HSE06 run on monoclinic Zn4Fe4Rh3SbO16 (C2/m, No. 12) finished: volume = 11 Å³/atom
r2SCAN run on cubic Co2RuSn (Fm-3m, No. 225) finished: bulk modulus = 177 GPa
r2SCAN run on tetragonal TiGa2 (I41/amd, No. 141) finished: elongation of the equilibrium shape = 1, flatness of the equilibrium shape = 1.1, mean surface energy of the equilibrium shape = 1.31 J/m², formation energy of a 5 nm particle = -0.316 eV per atom
r2SCAN run on orthorhombic Zr4AgN2 (130) (Cmcm, No. 63) finished: work function = 3.6 eV